r²SCAN run on Fe4CoNi3B4 (space group Amm2) (remark: doubtful: it includes the strain energy of another functional's geometry) finished: formation energy from the elements = -0.2 eV/atom
BEEF-vdW run on Mn2CoCu3Ni2 (space group Fmmm) finished: formation energy from the elements = 0.0 eV/atom
SevenNet-0 (machine-learned potential) run on Cu4Zn2Si2S6TeSe (space group Pm) finished: formation energy from the elements = -0.5 eV/atom
LDA run on Mg2Cd2S3Se (space group Pmmm) (remark: doubtful: it includes the strain energy of another functional's geometry) finished: formation energy from the elements = -1.0 eV/atom